Calculations on monoclinic Na$_2$CeTiSe$_4$ (P2/m) with DFT (r2SCAN) yield a m$_e$* (DOS) of 2.4 m0, an effective density of states in the conduction band at 300 K of 9.5e+19 cm⁻³, a splitting between the lowest CB and the next like-spin CB of 0.00 eV, a hole DOS mass m$_{dh}$ of 26 m0, a 300 K effective density of valence-band states N$_V$ of 3.3e+21 cm⁻³ and an energy offset ΔE to the next same-spin valence band of 0.00 eV.
Calculations on monoclinic Pb$_2$Ti$_4$O$_9$F$_2$ (C2/m) with DFT (r2SCAN) yield a m$_e$* (DOS) of 4.4 m0, an effective density of states in the conduction band at 300 K of 2.3e+20 cm⁻³, an energy separation between the two lowest conduction bands of 0.15 eV, a hole effective mass of 2.5 m0, a hole DOS mass m$_{dh}$ of 5.3 m0 and a 300 K effective density of valence-band states N$_V$ of 3e+20 cm⁻³.
Calculations on PbUTaS6 (P-31c) with r2SCAN+rVV10 yield a m$_e$* (DOS) of 8.6 m0, an effective density of states in the conduction band at 300 K of 6.4e+20 cm⁻³, a splitting between the lowest CB and the next like-spin CB of 0.00 eV, a hole effective mass of 0.46 m0, a hole DOS mass m$_{dh}$ of 0.45 m0 and a 300 K effective density of valence-band states N$_V$ of 7.7e+18 cm⁻³.
Calculations on tetragonal ordered Na$_2$Se$_{0.5}$S$_{0.5}$ (I4$_1$/amd) with r2SCAN+rVV10 yield a m$_e$* (DOS) of 0.28 m0, an effective density of states in the conduction band at 300 K of 3.8e+18 cm⁻³, an energy separation between the two lowest conduction bands of 1.05 eV, a hole effective mass of 3.2 m0, a hole DOS mass m$_{dh}$ of 8.7 m0 and a 300 K effective density of valence-band states N$_V$ of 6.5e+20 cm⁻³.
Calculations on (C8H14N2)Br2 (P-1) with r2SCAN+rVV10 yield a m$_e$* (DOS) of 6.2 m0, an effective density of states in the conduction band at 300 K of 3.9e+20 cm⁻³, an energy separation between the two lowest conduction bands of 0.38 eV, a hole effective mass of 4.9 m0, a hole DOS mass m$_{dh}$ of 7.6 m0 and a 300 K effective density of valence-band states N$_V$ of 5.3e+20 cm⁻³.
With DFT (r2SCAN), we obtain for cubic CaSnB$_{12}$ (Fm$\bar{3}$m) a m$_e$* (DOS) of 0.68 m0, an effective density of states in the conduction band at 300 K of 1.4e+19 cm⁻³, an energy separation between the two lowest conduction bands of 1.12 eV, a hole effective mass of 0.32 m0, a hole DOS mass m$_{dh}$ of 1.1 m0 and a 300 K effective density of valence-band states N$_V$ of 3e+19 cm⁻³.
With DFT (r2SCAN), we obtain for beta-stannous fluoride (P2$_1$2$_1$2$_1$) a m$_e$* (DOS) of 1.4 m0, an effective density of states in the conduction band at 300 K of 4.3e+19 cm⁻³, an energy separation between the two lowest conduction bands of 0.00 eV, a hole effective mass of 1.6 m0, a hole DOS mass m$_{dh}$ of 1.5 m0 and a 300 K effective density of valence-band states N$_V$ of 4.7e+19 cm⁻³.
With r2SCAN+rVV10, we obtain for orthorhombic Y$_2$HfS$_5$ (Cmcm) a m$_e$* (DOS) of 1.0 m0, an effective density of states in the conduction band at 300 K of 2.6e+19 cm⁻³, an energy separation between the two lowest conduction bands of 0.22 eV, a hole effective mass of 0.75 m0, a hole DOS mass m$_{dh}$ of 1.8 m0 and a 300 K effective density of valence-band states N$_V$ of 5.9e+19 cm⁻³.